Simulation summary

compound & symmetry & case & method & result & measured \\
\hline
sodium germyl & P2$_1$3 & - & r2SCAN & E$_f$ -0.04 eV/atom & - \\
LiSr$_2$Be$_2$N$_3$ & C2/c & - & r²SCAN+rVV10 & average volume per atom 13.4 Å^3/atom & - \\
Rb$_2$NiP$_2$ & Cmcm & - & r²SCAN+rVV10 & total magnetic moment per atom 0.12 Bohr magnetons per atom & - \\
mercury(II) selenide & I4 & - & r2SCAN & ρ 5.99 g/cm³; energy relative to competing phases 78 meV per atom; cohesive energy of the solid 1.68 eV/atom & HgSe (F-43m): density 8.25 g/cm³ (300 K), cohesive energy 1.82 eV per atom (298 K) \\
LuIrBe & P63/mmc & - & r2SCAN & ρ 12.56 g/cm³; energy relative to competing phases 28 meV per atom; cohesive energy of the solid 5.82 eV/atom; DOS(E$_F$) 0.49 per eV per atom & - \\
NbNS$_4$ & P$\bar{1}$ & - & r²SCAN+rVV10 & ρ 2.92 g/cm³; cohesive energy of the solid 4.59 eV/atom & - \\
Eu$_2$IrH$_5$ & I4mm & - & r2SCAN & ρ 7.91 g/cm³; energy relative to competing phases -21 meV per atom; cohesive energy of the solid 3.58 eV/atom & - \\
Nb$_4$AlC$_3$ MAX phase & - & - & r2SCAN & average volume per atom 13.0 Å^3/atom & - \\
TaFeAs & Pnma & no spin & r2SCAN & ρ 12.63 g/cm³; cohesive energy of the solid 5.42 eV/atom; DOS(E$_F$) 0.267 per eV per atom & - \\
CaLu$_2$Ag$_2$S$_5$ & Cm & - & r2SCAN & average volume per atom 21.4 Å^3/atom & - \\
MnRuAl & Cmmm & transition: Curie & PBE linear response, Monte Carlo & Curie temperature from linear response 414 K & - \\
Cs$_2$NaVS$_4$ & Fddd & - & r²SCAN+rVV10 & average volume per atom 32.8 Å^3/atom & - \\
Fe$_2$O$_2$(CO$_3$) & Amm2 & - & PBE & average volume per atom 15.4 Å^3/atom & - \\
MnRhIr & P4/mmm & - & r2SCAN & ρ 14.20 g/cm³; energy relative to competing phases 18 meV per atom; cohesive energy of the solid 5.57 eV/atom; DOS(E$_F$) 0.78 per eV per atom & - \\
YSc2Si2 & P4/mbm & - & r2SCAN & average volume per atom 20.9 Å^3/atom & - \\
Ba$_2$OsH$_6$ & P$\bar{3}$m1 & - & PBE & total magnetic moment per atom 0.00 Bohr magnetons per atom & - \\
HfTiS6 & Pm & - & HSE06+D3 & total magnetic moment per atom 0.00 Bohr magnetons per atom & - \\
KAuI$_3$ & I4/mmm & - & r²SCAN+rVV10 & ρ 5.22 g/cm³; energy relative to competing phases 39 meV per atom; cohesive energy of the solid 2.51 eV/atom & - \\
TiNbIn$_2$ & P4/mmm & - & r2SCAN & cohesive energy of the solid 4.13 eV/atom & - \\
H$_2$As$_4$O$_2$S$_3$ & P1 & - & r²SCAN+D4 & total magnetic moment per atom 0.00 Bohr magnetons per atom & - \\
Ti$_4$P$_7$ & Pm & - & r2SCAN & total magnetic moment per atom 0.00 Bohr magnetons per atom & - \\
Rb$_2$MgBr$_2$Cl$_2$ & I4/mmm & - & the RPA on the volume (on PBEsol's orbitals) & RPA atomic volume 29.87 Å^3/atom & - \\
Sr2RuTcO6 & Cmcm & - & r2SCAN & E$_f$ -2.23 eV/atom & - \\
CaCoO(AsO4) & P-1 & - & r2SCAN & E$_f$ -1.95 eV/atom & - \\